First-principles data

formula; space group; case; theory; result
trigonal vanadium hafnium platinum sulfide (VHf2Pt2S10); P-3m1; -; PBE0; largest on-site spin moment 1.259 μ_B
alpha-CO; P213; at 1.5 GPa; vdW-DF2; mean atomic volume 17 Å^3/atom
tetragonal yttrium aluminum tantalum oxide (YAlTa2O8); I-4; -; r2SCAN; CBM effective mass 1.33 m_0
triclinic intermetallic Pd6CuAuIn2; P-1; biaxially strained by -0.8% in the (001) plane; HSEsol+SOC; mean density of states in a window of roughly ±0.4 eV centred on E_F 0.278 states/eV per atom